Computed values

Compound & Space group & Case & Theory & Remark & Result \\
\hline
AlN & - & hafnium dopant on an aluminum site neighboring an oxygen dopant on a nitrogen site, most stable configuration of each charge state & DD-r2SCAN & not checked against measurements & relaxation volume ΔV$_{rel}$ of the -1 charge state, Fermi energy at the valence band edge 12.9 Å3; relaxation volume for q = -1, E$_F$ at the CBM 5.9 Å3; strain derivative of the defect formation energy, dE_f/dε, for biaxial tension in the (001) plane, q = -1, E$_F$ at the VBM -362 meV/%; minimum ∂E$_{form}$/∂ε over orientations, uniaxial tension along [100] with lateral relaxation, charge state -1, Fermi level at E$_v$ -141 meV/%; upper limit over orientations of the formation energy vs. tensile strain slope, uniaxial stress along [100], charge -1, Fermi energy at the valence band edge -123 meV/% \\
β-Si$_3$N$_4$ & - & germanium dopant on a nitrogen site, most stable configuration of each charge state & r²SCAN & not checked against measurements & relaxation volume ΔV$_{rel}$ of the +1 charge state, Fermi energy at the valence band edge 16.5 Å3; relaxation volume for q = +1, E$_F$ at the CBM 18.8 Å3; strain derivative of the defect formation energy, dE_f/dε, for biaxial tension in the (001) plane, q = +1, E$_F$ at the VBM -700 meV/%; formation energy change per unit tensile strain under [100] uniaxial stress, q = +1, E$_F$ at the valence band maximum -202 meV/% \\
cubic Y$_2$O$_3$ & No. 206 & hydrogen in an interstitial position neighboring hydrogen in an interstitial position, most stable configuration of each charge state & r²SCAN & not checked against measurements & relaxation volume ΔV$_{rel}$ of the 0 charge state 5.3 Å3; minimum dE_f/dε over defect orientations for biaxial tensile strain in the (001) plane, charge state 0 -65 meV/%; maximum dE_f/dε over defect orientations for biaxial tensile strain in the (001) plane, charge state 0 -15 meV/%; strain derivative of the defect formation energy for uniaxial stress along [110] (tensile strain positive), charge state 0, minimum over defect orientations -46 meV/%; strain derivative of the defect formation energy for uniaxial stress along [110] (tensile strain positive), charge state 0, maximum over defect orientations -1 meV/% \\
monoclinic ZrO2 & P21/c & Cl on O's site next to a vacancy of O, in its lowest form at each charge & HSE06 & not checked against measurements & relaxation volume ΔV$_{rel}$ of the +3 charge state, Fermi energy at the valence band edge 9.2 Å3; relaxation volume for q = +3, E$_F$ at the CBM 7.5 Å3; strain derivative of the defect formation energy, dE_f/dε, for biaxial tension in the (001) plane, q = +3, E$_F$ at the VBM -90 meV/%; formation energy change per unit tensile strain under [100] uniaxial stress, q = +3, E$_F$ at the valence band maximum -10 meV/% \\
fluorite-type CoSi$_2$ & No. 225 & aluminum dopant on a cobalt site neighboring a vacant cobalt site, in the lowest-energy configuration along its migration path & PBEsol & a rival form or path lies close; not checked against measurements & relaxation volume ΔV$_{rel}$ 5.4 Å3 \\
Ge & - & nickel in an interstitial position, in the lowest-energy configuration along its migration path & r²SCAN & this method missed its lab check & relaxation volume ΔV$_{rel}$ of the 0 charge state 7.6 Å3 \\
4H-SiC & - & calcium dopant on a silicon site, most stable configuration of each charge state & r²SCAN & not checked against measurements & relaxation volume ΔV$_{rel}$ of the -2 charge state, Fermi energy at the valence band edge 15.0 Å3; relaxation volume for q = -2, E$_F$ at the CBM 14.3 Å3; strain derivative of the defect formation energy, dE_f/dε, for biaxial tension in the (001) plane, q = -2, E$_F$ at the VBM -374 meV/%; formation energy change per unit tensile strain under [100] uniaxial stress, q = -2, E$_F$ at the valence band maximum -150 meV/% \\
hcp Co & - & scandium substitutional & RPBE & this method missed its lab check & relaxation volume ΔV$_{rel}$ 8.2 Å3; formation energy sensitivity to equibiaxial tensile strain in the (001) plane, ∂E$_{form}$/∂ε -121 meV/%; dE_f/dε (uniaxial stress ∥ [100], tensile ε > 0) -34 meV/% \\
baddeleyite-type HfO$_2$ & - & phosphorus in an interstitial position, in the lowest-energy configuration along its migration path & DD-r2SCAN & not checked against measurements & relaxation volume ΔV$_{rel}$ of the -1 charge state, Fermi energy at the valence band edge 8.7 Å3; relaxation volume for q = -1, E$_F$ at the CBM 7.5 Å3 \\
C-type Sc$_2$O$_3$ & - & vacant scandium site neighboring hydrogen in an interstitial position, most stable configuration of each charge state & r²SCAN & the pair may not be bound; not checked against measurements & relaxation volume ΔV$_{rel}$ of the -4 charge state, Fermi energy at the valence band edge 15.6 Å3; relaxation volume for q = -4, E$_F$ at the CBM 10.3 Å3; strain derivative of the defect formation energy, dE_f/dε, for biaxial tension in the (001) plane, q = -4, E$_F$ at the VBM -196 meV/%; minimum ∂E$_{form}$/∂ε over orientations, uniaxial tension along [110] with lateral relaxation, charge state -4, Fermi level at E$_v$ -101 meV/%; upper limit over orientations of the formation energy vs. tensile strain slope, uniaxial stress along [110], charge -4, Fermi energy at the valence band edge -48 meV/% \\
α-quartz GeO2 & P3121 & F on O's site next to a vacancy of Ge, in its lowest form at each charge & DD-r2SCAN & not checked against measurements & relaxation volume ΔV$_{rel}$ of the 0 charge state -13.2 Å3 \\
ZnGaInO$_4$ & No. 10 & nitrogen dopant on an oxygen site neighboring a silicon dopant on a gallium site, cations ordered, energetically most favourable configuration at each charge & DD-r2SCAN & not checked against measurements & relaxation volume ΔV$_{rel}$ of the 0 charge state -2.5 Å3; biaxial strain coefficient of the formation energy, (001) plane, tensile strain positive, charge state q = 0 98 meV/%; formation energy change per unit tensile strain under [100] uniaxial stress, defect charge 0 11 meV/% \\